PW6B95-D3(BJ)//ωB97X-D3(BJ) run on gas-phase reaction NH3 + SiH(NH2)3 → H2 + Si(NH2)4, second reactant: a molecular model of a hydride on nitride; surface modeled: silicon nitride (remark: not checked against measurements) finished: molar reaction enthalpy Δ_rH at T = 298 K = -61.5 kJ/mol
PBE0-D3(BJ)//ωB97X-D3(BJ) run on gas-phase ligand exchange Cu(Me-amd) + SiH2Cl2 → CuCl + SiH2ClN(C(CH3)(NCH3))(CH3), Me-amd: N,N'-dimethylacetamidinate (remark: not checked against measurements) finished: molar reaction enthalpy Δ_rH at T = 298 K = -65.7 kJ/mol
CCSD(T)//PBE0-D3(BJ) run on the gas-phase reaction ZnH(NMe2) → ZnH2 + MeN=CH2 (remark: not checked against measurements) finished: ΔH(298 K) of reaction = 112.5 kJ/mol
PBE0-D3(BJ)//ωB97X-D3(BJ) run on the gas-phase protolysis RhCp(CO)2 + HCOOH → Rh(HCOO)(CO)2 + CpH (remark: the same calculation in ωB97M-V missed its lab check on transition metals' reaction enthalpies) finished: molar reaction enthalpy Δ_rH at T = 298 K = 72.9 kJ/mol